formula, space group, case, functional, remark, result
CsRbMnF5, Pmmm, -, vdW-DF2, -, magnetization M 0.50 Bohr magnetons per atom
NbCr3C4, Pm-3m, -, PBEsol+SOC, -, magnetization M 0.46 Bohr magnetons per atom
Pb₃In₂S₃Te₃, "R3m, No. 160", -, HSE06, doubtful: it includes the strain energy of another functional's geometry, heat of formation -0.39 eV atom⁻¹
TaRbBr₆, "R3̄m, No. 166", in the RbTaCl₆ lattice, HSE06, -, calculated lowest direct band-gap energy E_dir 2.840 eV; directionally averaged hole effective mass (harmonic mean) 1.145 m₀